Simulation summary

cubic ordered Al₀.₇₅In₀.₂₅Sb in P-43m, No. 215
functional: SCAN+rVV10
energy of mixing from InSb and AlSb in the F-43m structure: 5.553 meV/atom